First-principles data

Ti<sub>3</sub>Ru<sub>2</sub>In<sub>3</sub> [P-62m, #189]
functional: LAK
remark: doubtful: it includes the strain energy of another functional's geometry
E<sub>f</sub>: -0.4 eV per atom

Sc2Ti2MoAl3 [I-4m2]
functional: DFT-LDA
remark: doubtful: it includes the strain energy of another functional's geometry
E<sub>f</sub>: -0.3 eV per atom